Task: estimate the r²SCAN+rVV10 result for Zn(0001) on TiO2(110) (rutile structure).
Answer: spacing 2.29 Å